MgTiNi₂Si₂ in P2₁/m was studied in r2SCAN, where its volume equals 13.4 Å³ per atom.
Within r2SCAN+U, SnVF6 in R-3 is found to have a volume of 13.8 Å³ per atom.